ferroelectric Pca2_1 Hf0.5Zr0.5O2(001) film sandwiched between W(110) electrodes under short-circuit conditions, 8 cation planes thick, ordered alloy, bcc W strained to fit the film, abrupt single-domain model, polarization counted from cubic fluorite, with 1 O added for each outermost cation at its top interface by PBEsol on r2SCAN+rVV10 geometries (remark: not checked against measurements) -> ferroelectric modulation of the two-interface mean electron barrier (P↑ minus P↓) -0.49 eV, energy difference between polarization states (up minus down) -0.05 J/m2
ferroelectric Pca2_1 Hf0.5Zr0.5O2(111) film sandwiched between Ru(0001) electrodes under short-circuit conditions, 6 cation planes thick, ordered alloy, hcp Ru strained to fit the film, abrupt single-domain model, polarization counted from cubic fluorite, with 1 O added for each outermost cation at its top interface by LDA on r2SCAN+rVV10 geometries (remark: not checked against measurements) -> ferroelectric modulation of the two-interface mean electron barrier (P↑ minus P↓) -0.07 eV, energy difference between polarization states (up minus down) -0.49 J/m2
a shorted capacitor of tetragonal (P4mm) BaTiO3 (001) between SrO-ended SrRuO3(001) electrodes, 17 cation planes thick, ending in TiO2, cubic perovskite SrRuO3 strained to fit the film, abrupt single-domain model, with Hf in place of all the outermost cations at its top interface by RPBE on r2SCAN+rVV10 geometries (remark: not checked against measurements; a band edge may be pinned at the Fermi level) -> ferroelectric modulation of the two-interface mean electron barrier (P↑ minus P↓) 0.06 eV
a shorted capacitor of polar (Pca21) Hf0.5Zr0.5O2 (001) between Mo(110) electrodes, 8 cation planes thick, ordered alloy, bcc Mo strained to fit the film, abrupt single-domain model, polarization counted from cubic fluorite, with Nb in place of all the outermost cations and 1/2 O added for each outermost cation at its top interface by TASK on r2SCAN+rVV10 geometries (remark: not checked against measurements) -> ferroelectric modulation of the two-interface mean electron barrier (P↑ minus P↓) -0.11 eV
TiN/o-Hf0.5Zr0.5O2/TiN stack in short circuit ((001)-oriented Pca2_1 film, Ti-terminated (111) electrodes), 8 cation planes thick, ordered alloy, rock-salt TiN strained to fit the film, abrupt single-domain model, polarization counted from cubic fluorite, with 1 O added for each outermost cation at its top interface by LDA on r2SCAN+rVV10 geometries (remark: not checked against measurements; a band edge is near the Fermi level in r2SCAN+rVV10, so carriers may spill into the film) -> ferroelectric modulation of the two-interface mean electron barrier (P↑ minus P↓) -0.32 eV
shorted parallel-plate capacitor made of (0001)-oriented WZ Al0.67Sc0.33N and (111)-oriented, titanium-terminated TiN electrodes, 8 cation planes thick, ordered alloy with zigzag chains of the rarer cation, rock-salt TiN strained to fit the film, abrupt single-domain model, with 1/3 N removed for each outermost cation at its top interface by TASK on r2SCAN+rVV10 geometries (remark: not checked against measurements; the electrode is strained by up to 5.6%) -> ferroelectric modulation of the two-interface mean electron barrier (P↑ minus P↓) -0.55 eV
a shorted capacitor of tetragonal (P4mm) PbTiO3 (001) between Pt(001) electrodes, 16 cation planes thick, ending in TiO2 below and PbO above, fcc Pt strained to fit the film, abrupt single-domain model by LDA on r2SCAN+rVV10 geometries (remark: not checked against measurements; a band edge is near the Fermi level in r2SCAN+rVV10, so carriers may spill into the film) -> ferroelectric modulation of the two-interface mean electron barrier (P↑ minus P↓) 0.29 eV